formula & symmetry & system & theory & result \\
\hline
Mn3NiAl4 & C2/m & - & r²SCAN & ΔE$_{f}$ -0.38 eV per atom \\
Ta2TiSi2C5 & P3m1 & P3m1 order with 20% unlike pairs & r²SCAN & cell parameter a 3.241 Å; lattice constant c 13.64 Å; D$_{calc}$ 7.043 g/cm^3; mean NN distance 1.977 Å \\
tetragonal HfMo$_{8}$ & I4/mmm, no. 139 & - & HISS & density of electronic states g(E) within roughly 0.2 eV on either side of the Fermi level 0.335 states/eV per atom \\
tetragonal Sc$_{5}$PdGe$_{4}$ & P4/mmm, no. 123 & - & r²SCAN & ΔE$_{f}$ -0.71 eV per atom \\